| formula | space group | functional | intrinsic carrier concentration n_i at room temperature [cm^-3] | intrinsic carrier concentration n_i at T = 600 K [cm^-3] | intrinsic carrier concentration n_i at T = 900 K [cm^-3] |
|---|---|---|---|---|---|
| SrPt4As6 | #15 | HSE06 + spin-orbit coupling | 9.4e+14 | 3.8e+17 | 4e+18 |